Computed values

SevenNet-0 (machine-learned potential) run on Co3Pd2 (C2/m) (remark: without LO-TO splitting) finished: top zone-centre optical mode = 219 cm⁻¹
DFT-LDA run on InGaN2(11-20) slab (P3m1, no. 156), thickness t = 10.1 Å finished: VBM depth below vacuum = 5.7 eV
GGA-PBE run on InSn3 (I4/mmm, no. 139) finished: D_calc = 7.016 g cm⁻³, mean nearest-neighbour (NN) spacing = 3.351 Å, lattice parameter along the a axis = 4.995 Å, cell length c = 8.934 Å, mean In–neighbor distance (12 nearest neighbors) = 3.411 Å, mean Sn–neighbor distance (12 nearest neighbors) = 3.411 Å
HSE06@PBE run on ZnSe (P4/nmm), sheet, 1 layer finished: VBM depth below vacuum = 6.6 eV; vs experiment: ZnSe (F-43m): ionisation energy 6.7 eV (approximate value)
DFT-LDA run on SnZnSe2 (R3m, no. 160) (remark: doubtful: the gap is so narrow that the bands may be inverted) finished: hole effective mass (harmonic mean over directions) = 0.303 m0
GGA-PBE run on CoNiGe2Si2(11-20) slab (R-3m, no. 166), thickness t = 3.9 Å finished: density of electronic states g(E) within roughly 0.2 eV on either side of the Fermi level = 0.459 states/eV per atom
GGA-PBEsol run on anti-CdI2-type Ag2F, F-site C, 11.1% C-doped finished: lattice parameter along the a axis = 2.982 Å, cell length c = 5.595 Å, ⟨d_NN⟩ (dopant site, 6-fold coordination) = 2.270 Å, relative change in volume per atom = -0.165 %
GGA-PBEsol run on chalcopyrite AgGaS2(110) slab, thickness t = 10.0 Å finished: VBM depth below vacuum = 6.0 eV
GGA-PBE run on As2Se3, isolated sheet finished: calculated bandgap energy = 1.4 eV
GGA-PBE run on VW (Pm-3m, no. 221) finished: atomic volume = 15 Å3/atom
r2SCAN meta-GGA run on ThRhAl(10-10) slab (P-62m, no. 189), thickness t = 12.3 Å finished: mean nearest-neighbour (NN) spacing = 2.729 Å, slab thickness d between the centres of the outermost atoms = 11.02 Å, minimum distance between any two atoms = 2.570 Å
r2SCAN meta-GGA run on Co (Fm-3m, no. 225), substitutional Sn, on 1 of 27 sublattice sites (remark: doubtful) finished: net spin magnetic moment per cell = 47.52 Bohr magnetons
GGA-PBE run on AlIn3P4 (P-43m, no. 215), neutral antisite In on the P sublattice, 32 atoms/cell (remark: doubtful: the moment doesn't fit the electron count, so bands are partly filled on this k-mesh) finished: net spin magnetic moment per cell = 0.892 Bohr magnetons, largest on-site spin moment = 0.061 Bohr magnetons
GGA-PBEsol run on LaIr3Ge2 (P6/mmm), neutral La vacancy, 36-atom cell finished: density of electronic states g(E) within roughly 0.4 eV on either side of the Fermi level = 0.409 states/eV per atom
GGA-PBEsol run on BaSrHf2O6 (Cmmm, no. 65) finished: formation energy per atom = -3.4 eV per atom
HSEsol run on hexagonal GaN, at a (0001) biaxial strain of +0.75% finished: calculated widest band gap in the vicinity of the Fermi level = 2.811 eV, calculated energy separation between the highest filled and lowest empty states = 2.811 eV; vs experiment: unstrained GaN (2H, P63mc): band gap 3.39 eV (direct)